Simulation summary

Within transition-state theory on optB88-vdW//r2SCAN+rVV10, the reaction SiMe2(nBu)(NMe2) → SiMe2(nBu)* + NMe2* (SiMe2(nBu)(NMe2) = butyl(dimethylamino)dimethylsilane) on clean TiN(100) (1.16 nm² cell, gas at 10 Pa) (remark: r2SCAN+rVV10 missed its lab check on sticking probabilities; crowded by its periodic images; with estimated vibrations) is found to have a common logarithm of the forward reaction rate coefficient (per second, from the adsorbed state) at 250 °C of 0.1.
Within transition-state theory on rev-vdW-DF2//r2SCAN+rVV10, the reaction Ru(EtCp)2 → C14H17Ru* + H* (by C-H scission, on the surface's metal atoms; Ru(EtCp)2 = bis(ethylcyclopentadienyl)ruthenium) at a full inhibitor layer of (dimethylamino)trimethylsilane (bound by SiMe3(NMe2) + H* → SiC3H9* + C2H7N; 2.5 per nm²), less one molecule per cell, on disordered RuO2 layer on Ru(0001), with 3.8 OH per nm² (a model of ruthenium's native oxide) (1.57 nm² cell, gas at 10 Pa) (remark: not checked against measurements; from a constrained structure, not a true saddle; its electronic state is in doubt; one patch of a glass that a learned potential made; with estimated vibrations) is found to have an Arrhenius activation energy for reaction from the adsorbed state (250 °C) of 0.82 eV, a common logarithm of the forward reaction rate coefficient (per second, from the adsorbed state) at 250 °C of 4.7 and a log10(forward TOF / s⁻¹) at 250 °C, without the back reaction of -3.2.
Within r2SCAN-D4//ωB97X-D3(BJ), the reaction Re(O)H(g) + e⁻ → ReO⁻(g) + H(g) (remark: not checked against measurements; a ground state's spin is unsure) is found to have a thermodynamic energy threshold E$_{thr}$ at 0 K of 1.88 eV.
Within RPBE on r2SCAN+rVV10 geometries, lone sodium atom on a free-standing one-layer 1T-ZrS$_2$ membrane with two S vacancies, one in each face and as near each other as possible (remark: the same calculation in r2SCAN+rVV10 missed its lab check; the empty opening is metastable; a site away from the opening is lower) is found to have an E$_{sheet}$ + E$_{free}$ atom − E$_{sheet}$+atom at the most stable site of 2.23 eV and an energy relative to an adatom on the pristine sheet at its deepest site of 0.01 eV.
A freestanding (110) thin film (t = 1.09 nm) of iridium (Fm$\bar{3}$m) (8 atomic layers, with 9.5 H atoms/nm² adsorbed in an ordered layer on the top face, 300 K, current along [001]) was studied in DFT (r2SCAN) (remark: not checked against measurements), where its width-normalized ballistic conductance equals 14.9 G₀/nm, its area-normalized ballistic conductance equals 1.06 ×10¹⁵ S/m², its ballistic conductance per area normalized to the bulk value equals 0.523 and its conductivity normalised by its bulk value at the same constant τ equals 0.244.
the gas-phase dissociation FeCp⁻ → Fe⁻ + Cp was studied in ωB97M-V//ωB97X-D3(BJ) (remark: not checked against measurements; unsure, as CCSD(T) disagrees), where its fragmentation energy at 0 K equals 3.10 eV.
Within ωB97M-V/SMD//B3LYP-D4, Si–Si bond rupture in aqueous medium with F⁻ as the etching species (silicon represented by the cluster SiHF$_2$–SiH$_3$) (3 further explicit waters, etchant at 1 mol/L, associative path) (remark: this method missed its lab check) is found to have an electronic energy of the third intermediate relative to the separated reactants (with the bond broken and a new group on the center) of -33.4 kJ/mol, an electronic energy of the fourth transition state relative to the separated reactants (2 H transfers) of -30.4 kJ/mol and an electronic energy of the post-reactive complex measured from the reactants at infinite separation of -197.6 kJ mol⁻¹.
Within scalar-relativistic r2SCAN, an isolated neutral Zr–Ag atom pair (lowest electronic state found, head-on collision, by centre-of-mass energy) (remark: not checked against measurements) is found to have a distance of closest approach at 300 eV of 0.919 Å, a distance of closest approach at 1000 eV of 0.686 Å and a distance of closest approach at 3000 eV of 0.4843 Å.